{"formula": "non-crystalline InGaZnO4 formed by cooling at 3 kelvin per picosecond", "case": "O atom (bonded to 1 In and 2 Ga; to 2 In and 1 Ga without the defect; 3.96 Å from the defect) at an O vacancy (charge +2; the missing O was bonded to 2 In, 1 Ga and 1 Zn; nearest metals Zn at 2.0 Å, In at 2.4 Å, Ga at 2.6 Å, In at 2.8 Å and Zn at 3.2 Å)", "xc": "LAK on r2SCAN geometries", "remark": "such values missed their lab check; a learned potential made the glass", "¹⁷O C_Q [MHz]": 3.24}